α-alumina (R-3c), substitutional Cl on the O site paired with substitutional Y on the Al site (Cl(O)–Y(Al)), charge +2, spin 1/2, about C1 symmetry, nucleus: Cl with 3 Al at 2.15 to 2.25 Å and 1 Y at 2.55 Å, part of the defect, 6.12 Å from the atom with the most spin / PBEsol on HSE06 geometries (remark: the isotropic part lacks core polarization; in a test radical the isotropic part was over 25% off the all-electron value) / isotropic part of the ³⁵Cl hyperfine interaction 0.74 MHz / anisotropic HFCC b for ³⁵Cl (A∥ = a_iso + 2b) 1.62 MHz
4H-silicon carbide (P63mc), substitutional Cl on the C site paired with substitutional vanadium on the Si site, 4H polytype, charge 0, spin 1, on the quasi-cubic site of C and the quasi-cubic site of Si, about Cs symmetry, nucleus: Cl with 2 Si at 2.23 to 2.24 Å and 1 V at 2.35 Å, part of the defect, 2.35 Å from the atom with the most spin / r2SCAN on HSE06 geometries (remark: the isotropic part lacks core polarization; in a test radical the isotropic part was over 25% off the all-electron value) / isotropic part of the ³⁵Cl hyperfine interaction -1.05 MHz / anisotropic HFCC b for ³⁵Cl (A∥ = a_iso + 2b) -0.67 MHz